Computed values

We ran r2SCAN meta-GGA on the (110) surface of Zr8C2O (space group C2/m) and found that its specific surface energy is 1.87 J/m^2. We ran r²SCAN+rVV10 on the (01-11) surface of HgCd4Se5 (space group P3m1) (remark: perhaps lowered by a distortion) and found that its specific surface energy is 0.47 J/m^2. When a (1 0 0)-oriented surface of Ba4P2O (space group No. 64) is calculated with r²SCAN+rVV10, the specific surface energy is 0.61 J/m^2. We ran r2SCAN meta-GGA on a (4 1 1)-oriented surface of LaMg8Al4 (space group No. 139) and found that its specific surface energy is 0.86 J/m^2.